Calculations on K4Au7Ge2 (R-3m, no. 166) with r²SCAN yield a density of states within about 0.4 eV of the Fermi level of 0.232 states/eV per atom.
With r²SCAN, we obtain for a neutral copper vacancy (VCu) (site 1 of 7) in AuCu14Zn (Amm2, no. 38) (supercell of 48 atoms) a density of states within about 0.4 eV of the Fermi level of 0.290 states/eV per atom.
Calculations on CoAu2In2 (P3m1) with SOGGA yield a density of states within about 0.4 eV of the Fermi level of 0.795 states/eV per atom, a spin polarisation near the Fermi level of -47.52 % and a largest spin moment on one atom of 1.202 μB.
Calculations on W3Mo3RuIr (R3, no. 146) with PBEsol yield a density of states within about 0.4 eV of the Fermi level of 1.001 states/eV per atom.
Calculations on a substitutional iron impurity at the iridium site (FeIr) (site 2 of 3) in MoIr2Co (Amm2, no. 38) (1/16 substitution) with r2SCAN+rVV10 yield a density of states within about 0.4 eV of the Fermi level of 0.620 states/eV per atom, a spin polarisation near the Fermi level of 3.11 %, a net spin moment of the cell of 11.1 μB and a largest spin moment on one atom of 2.309 μB.
Calculations on a substitutional iodine impurity at the sulfur site (IS) (site 1 of 2) in Sc8P3S4O (R-3m, no. 166) (1/8 substitution) with PBEsol yield a density of states within about 0.4 eV of the Fermi level of 0.418 states/eV per atom.
With rVV10, we obtain for a substitutional bismuth impurity at the selenium site (BiSe) (next to 1 Sn and 2 Zr) in ZrSnS2Se2 (C2/m, no. 12) (1/8 substitution) a density of states within about 0.4 eV of the Fermi level of 0.230 states/eV per atom.
Calculations on neutral gold on the gallium site (AuGa) in Y4AuGaO (P21/m, no. 11) (supercell of 28 atoms) with r2SCAN+SOC yield a density of states within about 0.4 eV of the Fermi level of 0.472 states/eV per atom.